r2SCAN+U+rVV10 gives monoclinic C3H4FeO5 (space group Pc) a VB effective density of states at room temperature of 2.5e+21 cm^-3 and an E(VB) − E(VB−1) in the spin channel of the valence-band maximum of 0.02 eV.

r2SCAN+rVV10 predicts that triclinic La(H2PO2)3·H2O (space group P-1) has an effective mass of holes in a direction inclined at 15° to [1−10] of 14 m₀ and an effective mass of holes in a direction inclined at 24° to [110] of 35 m₀.